Simulation summary

According to DFT (r2SCAN), the (001) surface of BeSiAs2 (P-4m2) has a surface energy of 1.0 J/m².
According to DFT (r2SCAN), a (110)-oriented LaCoSn2 surface (Cmcm) has a surface energy of 0.9 J/m².
At the DFT (r2SCAN) level, the (211) surface of NbFe2 (Fd-3m) shows a surface energy of 2.7 J/m².
According to r²SCAN+rVV10, a (0001)-oriented Mg2SnI6 surface (R3m) has a surface energy of 0.1 J/m².
According to DFT (r2SCAN), a (001)-oriented Ni3IrAs3Se5 surface (P1) has a surface energy of 0.7 J/m².
According to r²SCAN+rVV10, a (100)-oriented Rh4CuIn5 surface (P4/m) has a surface energy of 1.5 J/m².
According to r²SCAN+rVV10, a (100)-oriented BeGa2Se4 surface (I-4) has a surface energy of 0.7 J/m².
At the DFT (r2SCAN) level, a (103)-oriented ScTiFe4Ge2 surface (P4/mmm) (remark: perhaps lowered by a distortion) shows a surface energy of 1.2 J/m².
According to DFT (r2SCAN), a (101)-oriented RbGa3O5 surface (P212121) has a surface energy of 0.9 J/m².
At the DFT (r2SCAN) level, the (113) surface of Hf2Os4SnSi (P4/mmm) shows a surface energy of 2.4 J/m².
According to DFT (r2SCAN), a (20-25)-oriented Tm2Rh3Ge surface (R-3m) has a surface energy of 1.7 J/m².
At the DFT (r2SCAN) level, a (211)-oriented A15 V3Ni surface shows a surface energy of 2.8 J/m².
At the DFT (r2SCAN) level, a (111)-oriented HgBe3Te4 surface (I-42m) (remark: may be polar) shows a surface energy of 0.5 J/m².
At the DFT (r2SCAN) level, a (11-22)-oriented Ta4Si3N8 surface (P63/mmc) shows a surface energy of 1.7 J/m².
According to DFT (r2SCAN), the (110) surface of Li6Sn8SbBr24 (C2/c) has a surface energy of 0.1 J/m².
At the DFT (r2SCAN) level, a (11-20)-oriented Cs2TiW3O12 surface (R3m) shows a surface energy of 0.6 J/m².
At the DFT (r2SCAN) level, a (11-20)-oriented PbInGe4N7 surface (P31c) shows a surface energy of 1.5 J/m².
According to DFT (r2SCAN), a (110)-oriented Cu2GaAlTe4 surface (Pmn21) has a surface energy of 0.3 J/m².
According to DFT (r2SCAN), the (110) surface of YZrRe2Os2 (C2/m) has a surface energy of 2.5 J/m².
According to DFT (r2SCAN), a (102)-oriented TiNbRh2 surface (I4/mmm) has a surface energy of 2.3 J/m².
According to DFT (r2SCAN), the (102) surface of MgZn3Se4 (I-42m) has a surface energy of 0.4 J/m².
According to DFT-PBEsol, a (131)-oriented ScTi2Al3 surface (Cmmm) has a surface energy of 1.7 J/m².
At the DFT (r2SCAN) level, a (211)-oriented LaWB4 surface (Pbam) shows a surface energy of 2.2 J/m².
According to vdW-DF-cx, a (100)-oriented TiTe3 surface (P21/m) has a surface energy of 0.3 J/m².